Computed values

crystal	symmetry	functional	avg. NN distance at the Co site (4 neighbors) [Å]
CoBr2	C2/m	rev-vdW-DF2	2.544
CdCo2O3	Cm	DFT-PBE	1.993